According to r2SCAN+rVV10, UPb2Na2S6 (C2/m, No. 12) has a distance to the next valence band of 0.47 eV.
According to r²SCAN, ZnRb4Si2O7 (P-1, No. 2) has a distance to the next valence band of 0.42 eV.
At the r2SCAN+rVV10 level, C10H8N8 (P-1, No. 2) shows a distance to the next valence band of 0.05 eV.
At the r2SCAN+rVV10 level, C15H15N3S (P-1, No. 2) shows a distance to the next valence band of 0.00 eV.
At the r²SCAN level, Li3TlIn2O6 (C2/m) shows a distance to the next valence band of 0.00 eV.
According to r2SCAN+rVV10, C8H6S2 (P21/c) has a distance to the next valence band of 0.15 eV.
According to r²SCAN, Na2(IO3)(OH) (Pmn21) has a distance to the next valence band of 0.00 eV.
According to r²SCAN, ReBa2NaN4 (P21/m, No. 11) has a distance to the next valence band of 0.00 eV.
According to r²SCAN, ZnNaCsH4 (P21/m, No. 11) has a distance to the next valence band of 0.10 eV.
At the r²SCAN level, Cs4Y2O6 (C2/m, No. 12) shows a distance to the next valence band of 0.07 eV.
At the r2SCAN+rVV10 level, ZrAg2Rb2SeS3 (P1, No. 1) shows a distance to the next valence band of 0.14 eV.
According to r²SCAN, Nb2TiBi2PbSrO12 (I4mm, No. 107) has a distance to the next valence band of 0.35 eV.
At the r²SCAN level, Al3Rb2CsF12 (R-3m, No. 166) shows a distance to the next valence band of 0.00 eV.
According to r2SCAN+rVV10, Cs2CaCdI6 (P-3m1) has a distance to the next valence band of 0.00 eV.
At the r²SCAN level, AlIn3Cu4Se8 (P1, No. 1) shows a distance to the next valence band of 0.00 eV.
At the r²SCAN level, Zn3B7O13Cl (F-43c, No. 219) shows a distance to the next valence band of 0.00 eV.